First-principles data

Compound & Space group & Method & Remark & Result \\
\hline
CeIr3B & #221 & r²SCAN & - & net magnetization 0.0 Bohr magnetons per atom \\
In2Ge2O7 (indium germanate) & #96 & r²SCAN & - & lowest ω_opt(Γ) (< 0 if imaginary) 60.45 cm^-1; mean high-frequency relative permittivity 3.836; n_avg (long-wavelength limit, mean over directions) 1.958; linear birefringence (e-ray index minus o-ray index) 0.002 \\
Ba2AsTaO6 & #225 & LDA & without LO-TO splitting & top zone-centre optical mode 793 cm^-1 \\
Y3Cd2Al7 & #166 & HSE & - & computed electronic band gap 0.0 eV \\